formula  symmetry  case  measured  theory  remark  surface energy [J/m²]
SnZr2(100)  Pnma  5.9 Å film  -  DFT-HSE06  doubtful: it includes the strain energy of another functional's geometry  1.63
InIrO4(001)  P21/c  13.1 Å film  -  CHGNet 0.3.0 (machine-learned potential)  -  0.83
CSi(010)  Amm2  9.4 Å film  CSi (phase not stated): mean surface energy = 2.8 J/m² (ceramic)  DFT-PBEsol  -  2.42
ordered Sb2Se0.5Te2.5(010)  Imm2  12.3 Å film  -  DFT-r2SCAN  doubtful: it includes the strain energy of another functional's geometry  -0.17
CSScY(11-20)  R3m  8.9 Å film  -  WC  doubtful: it includes the strain energy of another functional's geometry  1.88
CHf2Mg(11-20)  R3m  6.5 Å film  -  BEEF-vdW  doubtful: it includes the strain energy of another functional's geometry  1.99
Hf4NiSi(101)  P4/mcc  6.0 Å film  -  DFT-HSE06  doubtful: it includes the strain energy of another functional's geometry  2.08
Al2AsGaSb2(010)  Cm  4.2 Å film  -  rSCAN  doubtful: it includes the strain energy of another functional's geometry  0.53
CoCu4Pt(10-10)  P-3m1  6.7 Å film  -  HSE12s  doubtful: it includes the strain energy of another functional's geometry  1.53
O4OsRb2(101)  I-42m  15.2 Å film  -  MACE-MPA-0 (machine-learned potential)  -  0.17
HfPdSi  P-62m  (10-10) surface, 13.2 Å film  -  HISS  doubtful: it includes the strain energy of another functional's geometry  2.11
F6MgRa2(100)  I4/mmm  6.1 Å film  -  HSE12  doubtful: it includes the strain energy of another functional's geometry  0.54
Ag2S6Sc2Sn(010)  C2/m  5.6 Å film  -  r²SCAN+rVV10  -  1.16
La2Sc2BiSb  I4mm  (100) surface, 4.5 Å film  -  DFT-PBEsol  -  1.06
CaCd2Cs2S4(010)  C2/m  4.2 Å film  -  MS1  doubtful: it includes the strain energy of another functional's geometry  0.43
In2N3Sc(10-10)  P-3m1  11.3 Å film  -  DFT-PBEsol  -  2.61
Cd2Se3Zn(110)  Cmc21  4.1 Å film  -  DFT-PBEsol  -  0.29
Ga3Y4Zn(100)  Imm2  7.9 Å film  -  BEEF-vdW  doubtful: it includes the strain energy of another functional's geometry  1.17
CGaNb2 MAX phase(11-20)  P63/mmc  7.8 Å film  -  DFT-HSE06  doubtful: it includes the strain energy of another functional's geometry  2.69
Al5Cu(110)  Pmmm  9.0 Å film  -  DFT-r2SCAN  -  0.90
CoNi2Al2  I4/mmm  (001) surface, 21.5 Å film  -  DFT-HSE06  doubtful: it includes the strain energy of another functional's geometry  2.27
Al2Hf2Ni3Pd(11-20)  P3m1  10.2 Å film  -  MS-B86bl  doubtful: it includes the strain energy of another functional's geometry  2.11
AlN2W(11-20)  P3m1  7.5 Å film  -  DFT-PBEsol  -  1.84
Fe3Ni8(001)  C2/m  8.6 Å film  -  EAM (force field)  -  2.00